Calculations on Al$_{2}$PSb (P3m1) with PET-OMAD-S (machine-learned potential) yield a bulk modulus K of 63 GPa.

Calculations on SnMn$_{2}$CdO$_{6}$ (R3) with MACE-MPA-0 (machine-learned potential) yield a bulk modulus K of 158 GPa.

Measurements on CaF2 (Fm-3m) find a bulk modulus of 82.7 GPa (cubic, single crystal). With DFT-PBEsol, we obtain for CaF2 (Fm-3m) a bulk modulus K of 87 GPa.

With DFT-PBEsol, we obtain for YSc2GaN4 (I4/mmm) a bulk modulus K of 195 GPa.

Measurements on SrSi2 (SrSi2 type, P4332) find a bulk modulus of 50.3 GPa. With WC, we obtain for SrSi2 (P-3m1) a bulk modulus K of 58 GPa.

With EAM (force field), we obtain for Ni$_{4}$PtCoFe$_{2}$ (Pmm2) a bulk modulus K of 173 GPa.

In experiments on AlTi (γ, P4/mmm), the bulk modulus is 110 GPa (298 K). Calculations on gamma-AlTi (P4/mmm) with DFT-PBE yield a bulk modulus K of 115 GPa.

Calculations on SnBaO$_{2}$Te (P4/mmm) with MACE-MPA-0 (machine-learned potential) yield a bulk modulus K of 60 GPa.

With MACE-MPA-0 (machine-learned potential), we obtain for ZnHgSeTe (P2) a bulk modulus K of 29 GPa.

Calculations on Mo$_{4}$ZrHfN$_{6}$ (P312) with PET-OMAD-S (machine-learned potential) yield a bulk modulus K of 307 GPa.

Calculations on In2GaSb3 (Imm2) with PET-OMAD-S+D3(BJ) (machine-learned potential) yield a bulk modulus K of 47 GPa.

With MACE-MPA-0+D3(BJ) (machine-learned potential), we obtain for AlGa$_{2}$Sb$_{3}$ (P3m1) a bulk modulus K of 57 GPa.

Calculations on Ag2H6SeSO10 (P1) with DFT-r2SCAN yield a bulk modulus K of 32 GPa.

Calculations on Sn6O (P-31m) with SevenNet-0 (machine-learned potential) yield a bulk modulus K of 67 GPa.

Calculations on Cd$_{2}$SSe (R-3m) with DFT-PBE yield a bulk modulus K of 66 GPa.

Calculations on AlGa$_{2}$As$_{3}$ (I-4m2) with GFN1-xTB (tight binding) yield a bulk modulus K of 59 GPa.